Se2 Zr1 [P21/c] was studied in DFT-PBEsol, where its formation energy equals -1.28 eV per atom.
A two-dimensional crystal of Nb1 S1 Te1 [R3m] (1 ML) was studied in vdW-DF-C09 (remark: doubtful: it includes the strain energy of another functional's geometry), where its formation energy equals -0.71 eV per atom.
Within r2SCAN+D3(BJ)-ATM, Al1 N3 Sc2 [P21/m] (remark: doubtful: it includes the strain energy of another functional's geometry) is found to have a formation energy of -1.91 eV per atom.
Within DFT (LDA), 3R-NbSe2 [R3m] (remark: doubtful: it includes the strain energy of another functional's geometry) is found to have a formation energy of -0.91 eV per atom.
Within DFT-PBE, BAlAsSb [R3m] is found to have a formation energy of 0.03 eV per atom.
Within DFT (LDA), a sheet of GeSb2Se4 [R3m] (1 layer) is found to have a formation energy of -0.17 eV per atom.
Within DFT (LDA), Mo1 Re1 S2 Se2 [Cm] (remark: doubtful: it includes the strain energy of another functional's geometry) is found to have a formation energy of -0.62 eV per atom.
Within WC, N2 Nb1 Ta1 [P-3m1] (remark: doubtful: it includes the strain energy of another functional's geometry) is found to have a formation energy of -1.37 eV per atom.
Within DFT-PBE, Al1 Ga2 In1 Sb4 [Pm] is found to have a formation energy of -0.14 eV per atom.
A two-dimensional crystal of Mo1 Te4 W1 [Pmma] (1 ML) was studied in PET-OMat-S (machine-learned potential) (remark: doubtful: it includes the strain energy of another functional's geometry), where its formation energy equals -0.18 eV per atom.
MoIr [R-3m] was studied in r2SCAN+rVV10 (remark: doubtful: it includes the strain energy of another functional's geometry), where its formation energy equals -0.10 eV per atom.
Within PBE+D3(BJ), Ge1 O8 Si2 Sn1 [P1] is found to have a formation energy of -2.13 eV per atom.
Within DFT-PBE, Cr1 Se2 Ti1 [P-3m1] is found to have a formation energy of -0.70 eV per atom.
Within rSCAN, Al2 In2 P1 Sb3 [Pmm2] (remark: doubtful: it includes the strain energy of another functional's geometry) is found to have a formation energy of -0.29 eV per atom.
A two-dimensional crystal of Pt2 Se3 Te1 [P3m1] (1 ML) was studied in SevenNet-0 (machine-learned potential) (remark: doubtful: it includes the strain energy of another functional's geometry), where its formation energy equals -0.39 eV per atom.
Cd4HgTe2Se3 [Cm] was studied in PET-OMat-S+D3(BJ) (machine-learned potential), where its formation energy equals -0.39 eV per atom.